Compound  Case  Theory  Remark  Result
reaction Ru(Me-amd)2(CO)2* → Ru(Me-amd)2(CO)* + CO* on Ru(0001) precovered with 5.0 CH3 per nm²  1.59 nm² cell, Me-amd: N,N'-dimethylacetamidinate  rev-vdW-DF2  this method missed its lab check on clean surfaces' barriers  activation energy from the adsorbed reactant 0.62 eV
OH* → H* + O* on O-precovered Ir(211) (9.1 O atoms/nm²)  simulation cell of 1.09 nm² in the surface plane  RPBE//rev-vdW-DF2  the layer rearranges into a higher form than its reference, and a lower one may exist; the layer has a lower arrangement that the search missed; the search may have missed a lower arrangement of the layer  activation energy from the adsorbed reactant 1.39 eV
the reaction RhCp(CO)2* → Rh(CO)2* + (Cp)* on Rh(111) precovered with 7.6 CO per nm²  1.57 nm² cell  RPBE//rev-vdW-DF2  DFT didn't follow the whole path  activation energy from the adsorbed reactant 2.44 eV; ETS − E(gas-phase reactant) 2.38 eV